DFT results

formula, symmetry, case, method, result
ordered W0.25Mo0.75O3, Pm, "N on the O site (site 10 of 12), x_N = 8.33%", rVV10, total spin magnetic moment of the cell 1 Bohr magnetons; largest local spin magnetic moment μ_spin 0.552 Bohr magnetons
η-Sn4Au, Ccce, "(001) facet, 12.9 Å thin film", DFT-LDA, "near-Fermi-level density of states (DOS, window half-width ≈ 0.2 eV) 0.492 states/eV per atom"
AlCu, P-6m2, "(11-20) surface, 9.7 Å film", DFT-LDA, E_vac − EF 4.28 eV
Pt2Nb, Immm, "(001) facet, 4.2 Å thin film", RPBE, "near-Fermi-level density of states (DOS, window half-width ≈ 0.2 eV) 1.029 states/eV per atom"